Within DFT (LDA), rhombohedral Hg3ZnSe4 in R3m (remark: without LO-TO splitting) is found to have a highest zone-center phonon frequency of 223 cm⁻¹.
tetragonal Sc2ZnAl in P4/mmm ((110) in-plane biaxial strain of +2%) was studied in hybrid DFT (HSE06) (remark: without LO-TO splitting), where its highest zone-center phonon frequency equals 268 cm⁻¹.
Within PET-OMAD-S (machine-learned potential), Cu2InAlS4 in I-42m (-4.5% uniaxial strain along [001], other dimensions held) (remark: without LO-TO splitting) is found to have a highest zone-center phonon frequency of 471 cm⁻¹.
Ag2SnCl6 in R-3 was studied in DFT-PBEsol (remark: without LO-TO splitting), where its highest zone-center phonon frequency equals 284 cm⁻¹.
Within DFT (r2SCAN), trigonal Cs6OSe2 in P-3m1 (remark: without LO-TO splitting) is found to have a highest zone-center phonon frequency of 233 cm⁻¹.
Within DFT (r2SCAN), rhombohedral Cd2Be3S3Se2 in R3m (remark: without LO-TO splitting) is found to have a highest zone-center phonon frequency of 618 cm⁻¹.
orthorhombic Cu2In in Cmcm (+1.5% (001) biaxial strain, out-of-plane dimension fixed) was studied in DFT (r2SCAN) (remark: without LO-TO splitting), where its highest zone-center phonon frequency equals 210 cm⁻¹.
rhombohedral SbAsBi6 in R3m was studied in DFT-PBEsol (remark: without LO-TO splitting), where its highest zone-center phonon frequency equals 147 cm⁻¹.
Within SevenNet-0 (machine-learned potential), rhombohedral CuSc2O in R3m ((0001) in-plane biaxial strain of +1.5%) (remark: without LO-TO splitting) is found to have a highest zone-center phonon frequency of 349 cm⁻¹.
When unstrained SnO2 (rutile, P42/mnm) is measured, the highest zone-centre phonon is 776 cm⁻¹ (B2g Raman). Within hybrid DFT (HSE06), tetragonal rutile SnO2 ((100) in-plane biaxial strain of +0.75%) (remark: without LO-TO splitting) is found to have a highest zone-center phonon frequency of 770 cm⁻¹.
Within PET-OMat-S (machine-learned potential), orthorhombic Y2CoRu3P4 in C222 ((001) in-plane biaxial strain of +2%) (remark: without LO-TO splitting) is found to have a highest zone-center phonon frequency of 382 cm⁻¹.
trigonal Rh3PdGa2 in P-3m1 was studied in hybrid DFT (HSE06) (remark: without LO-TO splitting), where its highest zone-center phonon frequency equals 257 cm⁻¹.
Within rVV10, monoclinic TlCdFBr2 in P21/m ((001) in-plane biaxial strain of -1%) (remark: without LO-TO splitting) is found to have a highest zone-center phonon frequency of 319 cm⁻¹.
monoclinic Sc2MoAl2Ga in C2/m (shear strain of +5.4% between the [010] and [100] directions) was studied in PET-OMAD-S (machine-learned potential) (remark: without LO-TO splitting), where its highest zone-center phonon frequency equals 430 cm⁻¹.
Within SevenNet-0 (machine-learned potential), monoclinic Sr2ZrNbO6 in Pm (lattice fixed to that of Sr2ZrTiO6) (remark: without LO-TO splitting) is found to have a highest zone-center phonon frequency of 700 cm⁻¹.
cubic CdRhNiPb in F-43m was studied in MACE-MPA-0 (machine-learned potential) (remark: without LO-TO splitting), where its highest zone-center phonon frequency equals 142 cm⁻¹.